Simulation summary

* monoclinic Pt2MgGa2 [Cm, #8]: HSE12s+SOC calculated band gap 0.00 eV
* triclinic AgHg2I5 [P1, #1], Hg_{I}^0 defect (site 4 of 5), supercell of 32 atoms: r2SCAN calculated widest gap near the Fermi level 0.857 eV, calculated gap between filled and empty levels 0.000 eV
* monoclinic ScAlNb2O8 [Cm, #8], V_{O}^0 defect (site 3 of 8), 36-atom supercell, referenced to the pure elements: HSE06 formation energy 6.00 eV
* osbornite (titanium mononitride): r2SCAN lattice constant a 4.240 Å, density 5.393 g/cm³, mean distance to the nearest neighbour 2.120 Å, mean distance from Ti to its 6 nearest neighbours 2.120 Å; vs observed: a = 4.242 Å (rock-salt, relaxed), density = 5.43 g/cm³ (theoretical (fully dense) value)
* triclinic ordered Sn0.2Ge0.4Si0.4 [P-1, #2], Al_{Sn} defect, substituted fraction x = 1/6: PET-MAD-S 1.6 (machine-learned potential) substitution energy -0.06 eV
* tetragonal Zr4RhGa [I422, #97], (100) surface, 9.9 Å thick: HSE12 (remark: doubtful: it includes the strain energy of another functional's geometry) surface energy 1.93 J/m2
* Mn2CoAl [F-43m], Ga substituting for Mn (next to 4 Co and 4 Mn), 1 in 16: r2SCAN net spin moment of the cell 60 μB, largest spin moment on one atom 3.636 μB
* hexagonal La2RhPtP2 [P-6m2, #187], (11-20) surface, 4.1 Å thick: r2SCAN+D3(BJ) work function 3.56 eV